Computed values

r2SCAN molecular dynamics run on initially bare Si(100), with buckled dimers (p(2×2)), then modified (added Cl: 8.5 per nm²), recoil ejection of SiCl3 from the surface, kick along the outward normal to the group SiCl3 as a whole, which has 1 Si-Si bond to the surface and whose Si lies 1.35 Å below the highest atom, 1.18 nm² cell at 0 K (remark: this method missed its lab check on differences between elements' cohesive energies; may be off, as the trajectory didn't conserve energy well; the threshold for a recoil of one of its atoms alone could be quite different) finished: min. recoil energy required for ejection = 3.29 eV, ratio of threshold recoil energy to frozen-atom removal energy = 1.26